First-principles data

crystal & functional & interface separation energy [J m⁻²] & minimum interfacial distance [Å] & dipole potential step across the interface [eV] \\
\hline
P-3m1 MgBr2(0001) on P3121 BaZnO2(10-10) & r2SCAN+rVV10 & 0.254 & 2.90 & -0.597 \\